Co4CuAg5Al4 in No. 2; MACE-MPA-0 (machine-learned potential) (remark: doubtful: the cell and its end members may not have kept one structure); energy of mixing from Co2Ag3Al2 and Co2Cu3Al2 in the C2/m structure: 32.11 meV/atom